amorphous InGaZnO4 (cooled at 3 K/ps), O atom (bonded to 1 Ga and 2 Zn; to 1 In, 1 Ga and 2 Zn without the defect; 2.63 Å from the defect) at an O vacancy (charge 0; the missing O was bonded to 1 Ga and 2 Zn; nearest metals Zn at 1.5 Å, Ga at 1.7 Å, Zn at 1.9 Å, Zn at 3.2 Å and Zn at 3.5 Å) by LAK on r2SCAN geometries (remark: such values missed their lab check; a learned potential made the glass) => quadrupole coupling C_Q of ¹⁷O 3.37 MHz